| formula | space group | case | method | remark | result |
|---|---|---|---|---|---|
| Ag₂HgSiTe₄ | #121 | sodium interstitial (Naᵢ) | a hydrogen-like model (on r2SCAN's band mass) | a hydrogen-like estimate | donor ionisation energy (EC − ED) 0.00 eV; depth of the deepest CTL from the closest band edge 0.00 eV |
| Cu₂HgSnSe₂S₂ | #5 | interstitial copper (Cuᵢ) | a hydrogen-like model (on r2SCAN's band mass) | a hydrogen-like estimate | donor ionisation energy (EC − ED) 0.00 eV; depth of the deepest CTL from the closest band edge 0.00 eV |
| silver thioarsenate | #31 | substitutional hafnium impurity at the arsenic site (Hf_{As}) | r2SCAN, against HSE06's band edges | - | donor ionisation energy (EC − ED) 1.51 eV |
| Hg₂Cd₃SeS₄ | #119 | substitutional tin impurity at the sulfur site (Sn_{S}) | r2SCAN+rVV10, against HSE06's band edges | - | donor ionisation energy (EC − ED) 0.24 eV; depth of the deepest CTL from the closest band edge 0.47 eV; defect PL peak position 0.36 eV; classical carrier capture barrier ΔEb 0.09 eV |
| zinc(II) oxide | - | substitutional nitrogen impurity at the oxygen site (N_{O}) | r2SCAN, against HSE06's band edges | - | donor ionisation energy (EC − ED) 1.71 eV; depth of the deepest CTL from the closest band edge 0.96 eV; dopant acceptor ionization energy EA − EV 1.57 eV |
| weberite-type La3TaO7 | Cmcm | interstitial H | r2SCAN, against HSE06's band edges | - | donor ionisation energy (EC − ED) 1.41 eV; defect acceptor level above the valence band edge 3.59 eV; depth of the deepest CTL from the closest band edge 1.41 eV; formation energy of interstitial H⁺ with the Fermi level at the valence band maximum (H₂ gas reference) -2.08 eV |
| SnGe₃O₈ | #71 | substitutional antimony impurity at the tin site (Sb_{Sn}) | a hydrogen-like model (on r2SCAN's band mass) | a hydrogen-like estimate | donor ionisation energy (EC − ED) 0.02 eV; depth of the deepest CTL from the closest band edge 0.02 eV |
| zinc metagermanate | #62 | substitutional manganese impurity at the germanium site (Mn_{Ge}) | r2SCAN, against HSE06's band edges | - | donor ionisation energy (EC − ED) 3.12 eV; defect acceptor level above the valence band edge 3.11 eV; depth of the deepest CTL from the closest band edge 0.85 eV |
| Ag₃SbS₄ | #31 | substitutional bismuth impurity at the sulfur site (Bi_{S}) | r2SCAN, against HSE06's band edges | - | donor ionisation energy (EC − ED) 0.64 eV; depth of the deepest CTL from the closest band edge 0.55 eV |
| beta-silicon triboride | - | hydrogen interstitial (Hᵢ) | r2SCAN, against HSE06's band edges | - | donor ionisation energy (EC − ED) 0.51 eV; depth of the deepest CTL from the closest band edge 0.51 eV; defect acceptor level above the valence band edge 1.67 eV; H⁺ interstitial formation energy at the valence band edge 0.32 eV |
| Al₇BN₈ | #8 | sodium interstitial (Naᵢ) | r2SCAN, against HSE06's band edges | - | donor ionisation energy (EC − ED) 1.68 eV; depth of the deepest CTL from the closest band edge 1.68 eV |
| willemite (zinc silicate) | - | substitutional manganese impurity at the silicon site (Mn_{Si}) | r2SCAN, against HSE06's band edges | - | donor ionisation energy (EC − ED) 2.41 eV; defect acceptor level above the valence band edge 3.46 eV; depth of the deepest CTL from the closest band edge 2.41 eV; defect PL peak position 1.36 eV; classical carrier capture barrier ΔEb 0.44 eV |
| C₆H₄B₂N₂SeCl₆ | #15 | substitutional arsenic impurity at the selenium site (As_{Se}) | r2SCAN+rVV10, against HSE06's band edges | - | donor ionisation energy (EC − ED) 1.97 eV; defect acceptor level above the valence band edge 1.67 eV; depth of the deepest CTL from the closest band edge 0.94 eV |
| barium copper sulfide (Ba₂Cu₂S₃) | #12 | cobalt interstitial (Coᵢ) | r2SCAN+rVV10, against HSE06's band edges | - | donor ionisation energy (EC − ED) 0.58 eV; defect acceptor level above the valence band edge 0.93 eV; depth of the deepest CTL from the closest band edge 0.58 eV |
| strontium calcium uranium oxide (SrCaU₂O₈) | #166 | substitutional iridium impurity at the strontium site (Ir_{Sr}) | r2SCAN, against HSE06's band edges | - | donor ionisation energy (EC − ED) 0.90 eV; defect acceptor level above the valence band edge 2.80 eV; depth of the deepest CTL from the closest band edge 1.71 eV |
| lithium tantalum oxide (Li₅TaO₅) | #12 | substitutional niobium impurity at the tantalum site (Nb_{Ta}) | r2SCAN, against HSE06's band edges | - | donor ionisation energy (EC − ED) 4.54 eV; defect acceptor level above the valence band edge 4.81 eV; depth of the deepest CTL from the closest band edge 0.82 eV; defect PL peak position 3.00 eV; classical carrier capture barrier ΔEb 1.46 eV |
| strontium metasilicate | #221 | missing oxygen atom (V_{O}) | r2SCAN, against HSE06's band edges | - | donor ionisation energy (EC − ED) 1.13 eV; depth of the deepest CTL from the closest band edge 1.38 eV |
| Zn₂GeSiP₄ | #82 | substitutional lead impurity at the zinc site (Pb_{Zn}) | r2SCAN, against HSE06's band edges | - | donor ionisation energy (EC − ED) 0.58 eV; depth of the deepest CTL from the closest band edge 0.83 eV |
| GaAlAsP | #160 | lithium interstitial (Liᵢ) | a hydrogen-like model (on r2SCAN's band mass) | a hydrogen-like estimate | donor ionisation energy (EC − ED) 0.02 eV; depth of the deepest CTL from the closest band edge 0.02 eV |
| magnesium metasilicate | #61 | substitutional chromium impurity at the silicon site (Cr_{Si}) | r2SCAN, against HSE06's band edges | - | donor ionisation energy (EC − ED) 4.86 eV; defect acceptor level above the valence band edge 4.29 eV; depth of the deepest CTL from the closest band edge 2.48 eV |
| Ti₂ON₂ | #1 | substitutional palladium impurity at the titanium site (Pd_{Ti}) | r2SCAN, against HSE06's band edges | - | donor ionisation energy (EC − ED) 0.86 eV; defect acceptor level above the valence band edge 1.51 eV; depth of the deepest CTL from the closest band edge 0.86 eV |
| Ag₂CuPS₄ | #82 | lithium interstitial (Liᵢ) | r2SCAN, against HSE06's band edges | - | donor ionisation energy (EC − ED) 0.41 eV; defect acceptor level above the valence band edge 1.93 eV; depth of the deepest CTL from the closest band edge 0.41 eV |
| bismuth aluminum oxide (Bi₂Al₄O₉) | #55 | substitutional cobalt impurity at the bismuth site (Co_{Bi}) | r2SCAN, against HSE06's band edges | - | donor ionisation energy (EC − ED) 3.46 eV; defect acceptor level above the valence band edge 1.80 eV; depth of the deepest CTL from the closest band edge 1.80 eV |
| Cu10Hg3Zn2Sn5S20 | C2 | Ru on Cu's site | r2SCAN, against HSE06's band edges | - | donor ionisation energy (EC − ED) 0.20 eV; depth of the deepest CTL from the closest band edge 0.40 eV |
| 4H-silicon carbide | #186 | substitutional iron impurity at the silicon site (Fe_{Si}) | r2SCAN, against HSE06's band edges | - | donor ionisation energy (EC − ED) 2.22 eV; defect acceptor level above the valence band edge 1.43 eV; depth of the deepest CTL from the closest band edge 1.43 eV |
| Sb₄Se₃S₃ | #26 | substitutional titanium impurity at the antimony site (Ti_{Sb}) | r2SCAN+rVV10, against HSE06's band edges | - | donor ionisation energy (EC − ED) 0.33 eV; defect acceptor level above the valence band edge 1.16 eV; depth of the deepest CTL from the closest band edge 0.33 eV |
| marcasite-type osmium ditelluride | - | hydrogen interstitial (Hᵢ) | a hydrogen-like model (on r2SCAN's band mass) | a hydrogen-like estimate | donor ionisation energy (EC − ED) 0.01 eV; depth of the deepest CTL from the closest band edge 0.01 eV |
| Ga2SnO4 | Ama2 | interstitial As | r2SCAN, against HSE06's band edges | - | donor ionisation energy (EC − ED) 1.90 eV; defect acceptor level above the valence band edge 2.26 eV; depth of the deepest CTL from the closest band edge 1.90 eV |
| Mg2GeS4 | Pnma | Ti on Ge's site | r2SCAN, against HSE06's band edges | - | donor ionisation energy (EC − ED) 3.20 eV; defect acceptor level above the valence band edge 3.13 eV; depth of the deepest CTL from the closest band edge 0.36 eV |
| Cd₂SnSiP₄ | #82 | substitutional rhodium impurity at the tin site (Rh_{Sn}) | r2SCAN, against HSE06's band edges | - | donor ionisation energy (EC − ED) 1.18 eV; defect acceptor level above the valence band edge 1.16 eV; depth of the deepest CTL from the closest band edge 0.80 eV |
| magnesium indium nitride (MgIn₂N₂) | #166 | missing nitrogen atom (V_{N}) | a hydrogen-like model (on r2SCAN's band mass) | a hydrogen-like estimate | donor ionisation energy (EC − ED) 0.00 eV; depth of the deepest CTL from the closest band edge 0.00 eV |
| Cu₂GeO₃ | #9 | substitutional vanadium impurity at the germanium site | r2SCAN, against HSE06's band edges | - | donor ionisation energy (EC − ED) 0.60 eV; depth of the deepest CTL from the closest band edge 0.60 eV |